DFT results

monoclinic Be2HgZn3Te6 in Cm, monoclinic
functional: HISS
theoretical widest gap near the Fermi level: 2.275 eV
theoretical gap between filled and empty levels: 2.275 eV

Sc5InN6 in Pmmm, As substituting for N (site 2 of 4), 1 in 12
functional: HSE06
theoretical widest gap near the Fermi level: 1.162 eV
theoretical gap between filled and empty levels: 1.162 eV